LAK on r2SCAN geometries run on amorphous Ga-Zn mixed oxide with a molar Ga-to-Zn ratio of 2:1, Ga atom (bonded to 5 O; 3.17 Å from the defect) at interstitial H (charge +1; as a hydroxyl; nearest metals Ga at 2.3 Å, Zn at 2.5 Å, Zn at 2.5 Å, Ga at 2.9 Å and Ga at 3.1 Å) (remark: such values missed their lab check; a learned potential made the glass; the sign means little, as η is near 1) finished: quadrupole coupling C_Q of ⁷¹Ga = 21.2 MHz
HSE06 on r2SCAN geometries run on a-In–Ga–Zn–O with cation ratio In:Ga:Zn = 1:4:1, Ga atom (with a share of the trapped electrons; neighbours O at 1.87, 1.89 and 1.90 Å; nearest metal Ga at 2.59 Å; 1.54 Å from the defect) at an O vacancy (charge 0; the missing O was bonded to 2 Ga and 1 Zn; nearest metals Ga at 1.5 Å, Ga at 1.6 Å, Zn at 2.2 Å, Zn at 3.6 Å and Zn at 3.6 Å) (remark: such values missed their lab check; a learned potential made the glass) finished: quadrupole coupling C_Q of ⁷¹Ga = 19.9 MHz, field-gradient asymmetry η = 0.64
r²SCAN run on amorphous In-Ga mixed oxide with a molar In-to-Ga ratio of 1:5, Ga atom (bonded to 4 O; to 5 O without the defect; 3.08 Å from the defect) at an O vacancy (charge +2; the missing O was bonded to 3 Ga; nearest metals Ga at 2.1 Å, Ga at 2.4 Å, Ga at 3.0 Å, Ga at 3.1 Å and Ga at 3.6 Å) (remark: such values missed their lab check; a learned potential made the glass; includes a lasting rearrangement of the glass) finished: quadrupole coupling C_Q of ⁷¹Ga = -8.0 MHz, field-gradient asymmetry η = 0.50
HSE06 on r2SCAN geometries run on amorphous Ga2O3, Ga atom (bonded to 5 O; 2.48 Å from the defect) at interstitial H (charge -1; as a hydroxyl; nearest metals Ga at 2.5 Å, Ga at 2.6 Å, Ga at 2.9 Å, Ga at 3.2 Å and Ga at 3.2 Å) (remark: such values missed their lab check; a learned potential made the glass; it may ionize in a larger cell; metals trap two of the electrons) finished: quadrupole coupling C_Q of ⁷¹Ga = -24.3 MHz
LAK on r2SCAN geometries run on amorphous In-Ga mixed oxide with a molar In-to-Ga ratio of 1:2, Ga atom (bonded to 5 O; 3.92 Å from the defect) (the lower in coupling of 2 such) at an O vacancy holding one H (charge +1; as H on metal; the missing O was bonded to 3 In and 1 Ga; nearest metals Ga at 1.9 Å, In at 2.1 Å, In at 2.3 Å, In at 2.7 Å and In at 3.6 Å) (remark: such values missed their lab check; a learned potential made the glass; the sign means little, as η is near 1) finished: quadrupole coupling C_Q of ⁷¹Ga = -22.4 MHz
LAK on r2SCAN geometries run on amorphous Ga-Zn mixed oxide with a molar Ga-to-Zn ratio of 5:1, Ga atom (bonded to 4 O at 1.83 to 1.87 Å) (the 2nd highest in coupling of 3 such), defect-free, quenched sample 4 (remark: such values missed their lab check; a learned potential made the glass) finished: quadrupole coupling C_Q of ⁷¹Ga = 12.7 MHz